monoclinic SnBrI3 (space group P2_1) by PET-OMAD-S+D3(BJ) (machine-learned potential) → energy of formation -0.75 eV/atom
monoclinic Sn5Ge4C3 (space group Cm) by HSE06 → energy of formation 0.56 eV/atom
orthorhombic BaPb2O3 (space group Imma) by SevenNet-l3i5 (machine-learned potential) → energy of formation -1.64 eV/atom
tetragonal LaCuIrP2 (space group I-4m2) by vdW-DF2 (remark: doubtful: it relaxed to a cell whose proportions differ from the given one's by over 8%) → energy of formation -0.67 eV/atom
Ca2MgNSb (space group P4/mmm) by HSE06 → energy of formation -1.00 eV/atom
BaCu2Se2 (space group I4/mmm) by HSE06 → energy of formation -1.08 eV/atom
rhombohedral KHCl2 (space group R-3m) by RPA@r2SCAN → energy of formation -1.35 eV/atom
AgCuIn2Te4 (space group I-42m) by HSE06 → energy of formation -0.42 eV/atom